First-principles data

compound, symmetry, theory, remark, atomic volume [Å^3/atom]
MnFe2GeN, "I4/mcm, no. 140", MACE-MPA-0 (machine-learned potential), not the ground state, 10.7
InAl2PdRh2Zr3, "Amm2, no. 38", HSE06, -, 17.8
Pd2AgCo3Sb6, "R-3, no. 148", PET-OMat-S (machine-learned potential), -, 19.4
Ga4Au6SrBa, "P6/mmm, no. 191", PET-OMat-S (machine-learned potential), -, 21.9
Ni4Pd, "I4/m, no. 87", PBEsol, -, 11.3
SbH4I, P4/nmm, vdW-DF3-opt2, -, 16.9
TiNbGe, I4/mmm, PBEsol, -, 16.5
In3CuCa3Si2, "P-62m, no. 189", PBEsol, -, 21.8
W3Cr2Sc, "Cm, no. 8", HSE06, -, 14.9
In4SSeTe4, "Cm, no. 8", r²SCAN+D3(BJ), -, 29.3
Na4H8InBO8Cl2, "P-4m2, no. 115", PBEsol, -, 11.6
Cu4Ni, "I4/m, no. 87", r²SCAN, -, 11.2